DFT-r2SCAN gives amorphous indium tin oxide (In:Sn = 5:1 in atomic ratio) with interstitial hydrogen (155-atom sample no. 5) (remark: a learned potential made the glass; the activation energy is too high, to judge by measurements on In-Ga-Zn oxides) a long-range Em from the lowest-energy site in the +1 charge state of 1.34 eV.
HISS gives O-site vacancy in 1:2 In:Zn amorphous oxide (cation atomic ratio) (156-atom sample no. 1) (remark: a learned potential made the glass; not checked against measurements) a long-range Em from the lowest-energy site in the +2 charge state of 1.44 eV.
DFT-HSE06 predicts that O-site vacancy in 1:5 Ga:Zn amorphous oxide (cation atomic ratio) (150-atom sample no. 6) (remark: a learned potential made the glass; not checked against measurements; corrected for the glass's own relaxation) has a long-range Em from the lowest-energy site in the +2 charge state of 1.65 eV.
HSE06 (relaxed in HSE06) predicts that amorphous indium germanium oxide (In:Ge = 5:1 in atomic ratio) with interstitial hydrogen (mean over samples) (remark: a learned potential made the glass; the activation energy is too high, to judge by measurements on In-Ga-Zn oxides) has a long-range Em from the lowest-energy site in the +1 charge state of 1.19 eV.
DFT-r2SCAN predicts that interstitial H in amorphous In-Si oxide (In:Si = 14:1) (152-atom sample no. 1) (remark: a learned potential made the glass; the activation energy is too high, to judge by measurements on In-Ga-Zn oxides) has a long-range Em from the lowest-energy site in the +1 charge state of 1.29 eV.
DFT-r2SCAN predicts that H at an interstitial site in amorphous In-Ga-Mg oxide (In:Ga:Mg = 1:1:1 at. ratio) (154-atom sample no. 1) (remark: a learned potential made the glass; the activation energy is too high, to judge by measurements on In-Ga-Zn oxides; corrected for the glass's own relaxation) has a long-range Em from the lowest-energy site in the +1 charge state of 1.29 eV.
HISS gives interstitial H in amorphous In-Ga-Sn-Zn oxide (In:Ga:Sn:Zn = 2:1:1:2) (145-atom sample no. 1) (remark: a learned potential made the glass; the activation energy is too high, to judge by measurements on In-Ga-Zn oxides) a long-range Em from the lowest-energy site in the +1 charge state of 1.63 eV.
HISS gives H at an interstitial site in amorphous In-Hf-Zn oxide (In:Hf:Zn = 3:1:2 at. ratio) (145-atom sample no. 1) (remark: a learned potential made the glass; the activation energy is too high, to judge by measurements on In-Ga-Zn oxides) a long-range Em from the lowest-energy site in the +1 charge state of 1.15 eV.